Simulation summary

## Ba4AsBr2Cl3 (space group Imm2)
PET-OMat-S (machine-learned potential) results
Hill-averaged shear modulus G_H: 8.88 GPa
polycrystalline Young's modulus (Hill): 22.82 GPa
highest Gamma-point phonon wavenumber of the calculated cell: 157.8 cm-1
mixing enthalpy with respect to Immm Ba₄AsBr₅ and Immm Ba₄AsCl₅: 6.774 meV atom⁻¹
Poisson's ratio (Voigt–Reuss–Hill average): 0.286
longitudinal acoustic velocity (polycrystalline average): 2.816 km s⁻¹

## Be₂Zn₂Te₃S (space group Cm)
GGA-PBEsol results
bulk modulus B_0: 60 GPa